Formula & Symmetry & System & Method & Remark & Result \\
\hline
O interstitial near the interface of SiO$_2$ and Si$_{0.75}$Ge$_{0.25}$(001) strained to Si & - & 3.7 Å into the amorphous SiO2 from interface 2, bonded to 1 O + 1 Si at charge 0, bonded to 2 Si at charge -2, Fermi level at the VBM of Si0.75Ge0.25, against O2 molecules & HISS & one site in one model; its depth differs with its charge; not checked against measurements & formation energy (q = -1) 1.51 eV \\
tetragonal NbP & I4$_1$md, No. 109 & NbAs structure, under uniaxial tensile stress along [001] & RPBE & the same calculation in r2SCAN missed its lab check & ideal tensile strength σ$_{ideal}$ at the first Cauchy stress maximum 33.0 GPa \\
amorphous Al$_2$O$_3$ with 7.2 OH groups/nm² & - & Hf atom (in a molecule with no bond to the surface; bonded to 12 C) of intact adsorbed HfCp2Me2, θ = 0.90 nm⁻² & PBEsol ΔSCF on r2SCAN+rVV10 geometries & its lab check passed, but had no case like this; one small patch, and a learned potential made the glass; the surface is metastable, as it has a lower form; its calibration, in a metal, may not carry over; less sure for a transition metal in a compound & Hf 4f7/2 BE (vs. E$_{vac}$ of the adsorbate-free surface, one-point calibration to experiment) 20.09 eV \\
O vacancy near the o-Hf$_{0.5}$Zr$_{0.5}$O$_2$(100)/a-Al$_2$O$_3$ interface & - & layer: amorphous Al$_2$O$_3$, distance from interface 2: 1.0 Å, bonded atoms: 2 Al + 1 Zr & HISS & one site in one model; a lower structure may be missing; the same calculation in HSE06 missed its lab check & effective U for charge state +1 0.48 eV \\
the aqueous conversion of [Bi(C6H5O2)(H2O)6]²⁺ (distorted pentagonal bipyramidal, singlet, ligand bound by 1 phenolic O, protonated at phenolic O) to [Bi(C6H5O2)(H2O)5]²⁺ (pentagonal bipyramidal, singlet, ligand bound by 1 phenolic O and 1 phenolic OH, protonated at coordinated phenolic O) & - & balanced by liquid water; ligand, in any protonation state: catecholate & LC-ωPBE-D3(BJ)/SMD//B3LYP-D4 with no outer waters & not checked against measurements & standard-state Gibbs free energy change (25 °C) -17.5 kJ mol⁻¹ \\
scission by aqueous HF$_2$⁻ of the Sn–N bond in a SnF$_3$-NHSn(OH)$_3$ cluster modeling the oxidized surface of tin nitride & - & explicit solvation by 3 extra H2O, etchant conc. 1 M, alternate mechanism to the lowest found, via initial addition of the new ligand to the metal & PBE0-D3(BJ)/SMD//B3LYP-D4 & this method missed its lab check; the metal has fewer neighbors than in many solids, so may react far more easily than its film; the metal may hold too few waters; ωB97M-V's barriers on metals are below measured ones; forms with a further bridge, which can be much lower, were left out & ΔG‡(25 °C, largest rise from reactants or any earlier minimum) 128.1 kJ mol⁻¹ \\
a single Ru adatom on Si(100)-(2×1), with one H on each dimer atom & - & including any reaction with the surface & r2SCAN+rVV10 & this method missed its lab check; an atom lies within the surface; it reacts with the surface, and a lower structure may well be missing & energy required to remove the adatom from the surface to vacuum as a free atom 5.01 eV \\
the reaction cyclo[CH(SiI3)CHCHCHCH]* → cyclo[CH(SiI2)CHCHCHCH]* + I* on Si/Ti-terminated C54-TiSi2(131) (axes a < b < c) & - & - & RPBE//rev-vdW-DF2 & not checked against measurements & ΔE$_{rxn}$ (species adsorbed separately) -1.76 eV \\
2H-MoTe2 (P63/mmc) with Ru on 4.17% of the Mo sites (5.4×10²⁰ cm⁻³) & - & bulk layered crystal, periodic array of neutral dopants, at the undoped r2SCAN+rVV10 lattice, site symmetry mm2, no spin-orbit coupling & LAK on r2SCAN+rVV10 geometries & not checked against measurements; another form is close in energy, and other methods may prefer it; other states lie between the host-like edges & calculated doped-minus-undoped band gap difference using the host-like band edges 0.068 eV \\
the reaction IrH(PF3)4* → Ir(PF3)4* + H* on Ir(111) precovered with 5.6 CO per nm² & - & 1.61 nm² cell & rev-vdW-DF2 & this method missed its lab check on clean surfaces' barriers; the barrier may be too high, as the path starts above the reactants' lowest state & E$_a$,app (from the gas-phase reactant) 0.65 eV \\
amorphous In-Zn mixed oxide with a molar In-to-Zn ratio of 1:3 & - & O atom (bonded to 1 In and 3 Zn; 3.85 Å from the defect) at interstitial H (charge -1; as H on metal; nearest metals Zn at 1.6 Å, Zn at 1.7 Å, Zn at 2.8 Å, Zn at 3.1 Å and Zn at 3.2 Å) & r2SCAN meta-GGA & not checked against measurements; a learned potential made the glass; usually not the lowest form at this charge; includes a lasting rearrangement of the glass; without the cell's charged background, about 0.2 eV higher per unit of positive charge; with the core hole its sign may differ & initial-state ΔBE(O 1s) vs. the O mean in the defect-free film 0.20 eV; initial-state oxygen 1s core-electron binding energy minus that of the same atom without the defect 0.25 eV \\
Ruddlesden-Popper Sr5Ti4O13 with 1 La for Sr and 1 Na for Sr in 2 formula units & - & lowest arrangement found, stress-free, space group C2, the ideal Ruddlesden-Popper cell's axes a ≤ b, single domain at 0 K and fixed strain & DFT-LDA & the same calculation in r2SCAN+rVV10 missed its lab check; a very soft mode makes the permittivity uncertain along one axis; functionals disagree on whether it's polar; the cell is polar, so this may be a frozen ferroelectric's response; its symmetry isn't settled & smallest eigenvalue of the static dielectric tensor 27.7; middle principal value of the diagonalised static permittivity tensor 150; maximum principal static relative permittivity 196 \\